Calculated properties

MoCr3N in Pm-3m; r2SCAN meta-GGA; absolute value of the nuclear quadrupole coupling constant of chromium: 12.4 MHz; max. NQR freq. (Cr): 6.19 MHz; principal EFG component Vzz at the N site: 0.04 ×10²¹ V/m²; quadrupole asymmetry parameter for nitrogen: 0.00; absolute value of the nuclear quadrupole coupling constant of nitrogen: 0.022 MHz; max. NQR freq. (N): 0.016 MHz
Ca2Rh3CuAs4 in P-4m2; r2SCAN meta-GGA; absolute value of the nuclear quadrupole coupling constant of copper: 5.44 MHz; max. NQR freq. (Cu): 2.72 MHz
BaAsS3 in Pna2_1; r2SCAN+rVV10; absolute value of the nuclear quadrupole coupling constant of arsenic: 59.3 MHz; max. NQR freq. (As): 32.5 MHz
CaEuCu2Sb2 in P-3m1; r2SCAN meta-GGA; absolute value of the nuclear quadrupole coupling constant of europium: 19.9 MHz; max. NQR freq. (Eu): 5.96 MHz; principal EFG component Vzz at the Cu site: 6.90 ×10²¹ V/m²; quadrupole asymmetry parameter for copper: 0.00; absolute value of the nuclear quadrupole coupling constant of copper: 36.7 MHz; max. NQR freq. (Cu): 18.4 MHz
cadmium hydroxychloride in P6_3mc; r2SCAN+rVV10; absolute value of the nuclear quadrupole coupling constant of chlorine: 4.17 MHz; max. NQR freq. (Cl): 2.09 MHz
Ca4ZnO5 in I4; r2SCAN meta-GGA; absolute value of the nuclear quadrupole coupling constant of zinc: 1.44 MHz; max. NQR freq. (Zn): 0.432 MHz
KCo2Cr3S8 in C2/m; r2SCAN meta-GGA; absolute value of the nuclear quadrupole coupling constant of cobalt: 20.1 MHz; max. NQR freq. (Co): 4.23 MHz
C10H8Cl2N2S2Sn in C2/c; r2SCAN+rVV10; absolute value of the nuclear quadrupole coupling constant of chlorine: 34.6 MHz; max. NQR freq. (Cl): 17.3 MHz